Simulation summary

Compound, Case, Method, Zr–O (ligand phenolic) Wiberg bond order, WBI of the Zr–O(hydroxide) bond, Lowest Zr–OH2 Wiberg bond index, Maximum zirconium–water bond order (Wiberg)
aqueous [Zr(C6H5O)(OH)(H2O)6]²⁺, "dodecahedral, singlet, ligand bound by 1 phenolic O; ligand, in any protonation state: phenolate", ωB97M-V/SMD//B3LYP-D4 with no outer waters, 0.80, 0.88, 0.28, 0.34